Simulation summary

Ti5Nb2Mo4 (space group #2); DFT-r2SCAN; real part of the dielectric function at 633 nm: -4.5; imaginary part of the dielectric function at 633 nm: 25